We ran HISS + transition-state theory with r²SCAN prefactors on amorphous indium gallium zinc oxide (In:Ga:Zn = 2:2:1 in atomic ratio) with interstitial hydrogen (sample #2, 168 atoms) (remark: a learned potential made the glass; the activation energy is too high, to judge by measurements) and found that its log10 of the diffusion pre-exponential factor D0 in cm²/s, charge state +1, 100 to 400 °C is -0.3. When amorphous indium gallium zinc oxide (In:Ga:Zn = 5:1:6 in atomic ratio) with interstitial hydrogen (sample #3, 162 atoms) is calculated with HSE06 (relaxed in HSE06) + transition-state theory with r²SCAN prefactors (remark: a learned potential made the glass; the activation energy is too high, to judge by measurements), the log10 of the diffusion pre-exponential factor D0 in cm²/s, charge state +1, 100 to 400 °C is -1.0. We ran r²SCAN + transition-state theory on V_O defect in amorphous InGaZnO4 with a low density of 5.24 g/cm³ (sample #6, 168 atoms) (remark: a learned potential made the glass; not checked against measurements; corrected for the glass's own relaxation) and found that its log10 of the diffusion pre-exponential factor D0 in cm²/s, charge state +2, 100 to 400 °C is -0.8.